La8PtGa2 (C2/m) by DFT (r2SCAN) → mean atoms-in-molecules (AIM) basin volume for La 29.5 Å3, mean atoms-in-molecules (AIM) basin volume for Pt 35.2 Å3, mean atoms-in-molecules (AIM) basin volume for Ga 33.4 Å3
Ti₂CrO₅ (P1̄, No. 2) by r²SCAN+U shifted to the HSE06 gap → computed absorption onset energy minus bandgap 0.11 eV, absorption threshold for vertical transitions at α = 10 μm⁻¹ 2.07 eV, direct contribution to the absorption coefficient at 589 nm 9.1 per μm, η_max of an ideal 0.5 μm thick solar cell (direct transitions only) 27.2 %